Formula, Method, Remark, Result
"one N2 molecule on free-standing monolayer 1H-WS2 with two S vacancies, one in each face and as close as they can be", rev-vdW-DF2 on r2SCAN+rVV10 geometries, "r2SCAN+rVV10 missed its lab check on the few such cases measured; one such state, which may not be the lowest", "E(dissociated, chemisorbed) − E(free gas + sheet) -2.39 eV"
one H2 molecule on free-standing graphene with a divacancy whose 4 rim atoms each carry one H, RPBE-D3(0) on r2SCAN+rVV10 geometries, "r2SCAN+rVV10 missed its lab check on the few such cases measured; partly strain, at r2SCAN+rVV10's lattice constant", "transition-state energy ETS for crossing the membrane, relative to the free gas 2.31 eV; activation barrier Ea for the physisorbed species to penetrate the sheet 2.39 eV"
one Ne atom on free-standing graphene with a trivacancy, RPBE-D3(0) on r2SCAN+rVV10 geometries, "r2SCAN+rVV10 missed its lab check on the few such cases measured; partly strain, at r2SCAN+rVV10's lattice constant", "transition-state energy ETS for crossing the membrane, relative to the free gas 3.18 eV"